FeNi4 (C2/m), +0.8% uniaxial deformation along [100] | DFT-PBE | DOS near E_F (about ±0.2 eV) 1.266 states/eV per atom | DOS spin polarization near E_F -73.70 % | largest local magnetic moment (spin contribution) 2.710 Bohr magnetons | ΔE vs. the undeformed cell 0.577 meV/atom | σ_uniaxial (tensile > 0) 2.264 GPa
gallium-I, (100)-plane biaxial strain: +2.4% | DFT-PBE | DOS near E_F (about ±0.2 eV) 0.231 states/eV per atom | ΔE vs. the undeformed cell 4.507 meV/atom | average in-plane stress (tensile positive) 1.464 GPa
CoPd (Cmmm), uniaxial strain ∥ [001]: +2%, transverse dimensions constant | DFT-PBEsol | DOS near E_F (about ±0.2 eV) 1.017 states/eV per atom | DOS spin polarization near E_F -74.57 % | largest local magnetic moment (spin contribution) 1.908 Bohr magnetons | ΔE vs. the undeformed cell 4.193 meV/atom | σ_uniaxial (tensile > 0) 5.243 GPa [measured: unstrained CoPd (phase not stated): ordered moment 2 μB (for Co, neutron diffraction)]
rocksalt scandium antimonide | DFT-PBEsol | DOS near E_F (about ±0.2 eV) 0.186 states/eV per atom | mean magnitude of the group velocity on the Fermi surface 6.572 10⁵ m/s
VGeSi (F222) | revPBE | DOS near E_F (about ±0.2 eV) 0.613 states/eV per atom
Nb2CIn MAX phase | LAK | DOS near E_F (about ±0.2 eV) 0.430 states/eV per atom
Hg2O (mercury(I) oxide) (Pn-3m) | rev-vdW-DF2 (remark: doubtful) | DOS near E_F (about ±0.2 eV) 0.295 states/eV per atom
Sr2TaSnO6 (P4/mmm), under an applied pressure of 5 GPa | DFT-PBEsol | DOS near E_F (about ±0.2 eV) 0.391 states/eV per atom
Pd (palladium) (Fm-3m) | DFT-r2SCAN | DOS near E_F (about ±0.2 eV) 2.074 states/eV per atom | mean magnitude of the group velocity on the Fermi surface 2.918 10⁵ m/s | melting temperature 1492 K [measured: melting point 1554 °C (freezing point)]
Ti2NbHfSi4 (Pmm2), cell parameters taken from Ti2NbVSi4 | revPBE | DOS near E_F (about ±0.2 eV) 0.511 states/eV per atom
Sc3LaC (Pm-3m) | rSCAN | DOS near E_F (about ±0.2 eV) 1.393 states/eV per atom
ordered CdS0.5Se0.5 (R-3m) | DFT (LDA) | DOS near E_F (about ±0.2 eV) 0.283 states/eV per atom | mean magnitude of the group velocity on the Fermi surface 3.228 10⁵ m/s
MoReS4 (P-6m2), cell parameters taken from MoReSe4 | DFT (LDA) | DOS near E_F (about ±0.2 eV) 0.486 states/eV per atom
CoRhAsBi (P3m1) | AM05 | DOS near E_F (about ±0.2 eV) 0.726 states/eV per atom | mean magnitude of the group velocity on the Fermi surface 4.327 10⁵ m/s
PdFe (Pm-3m) | DFT-PBE (remark: not the ground state) | DOS near E_F (about ±0.2 eV) 1.330 states/eV per atom | mean magnitude of the group velocity on the Fermi surface 3.012 10⁵ m/s | DOS spin polarization near E_F -78.44 % | largest local magnetic moment (spin contribution) 3.301 Bohr magnetons [measured: PdFe (CuAu type, P4/mmm): ordered moment 2.9 μB (for Fe, ordered state)]
Ti2GeO (Cmmm), cell parameters taken from Ti2SnO | DFT-PBE | DOS near E_F (about ±0.2 eV) 0.433 states/eV per atom | mean magnitude of the group velocity on the Fermi surface 3.350 10⁵ m/s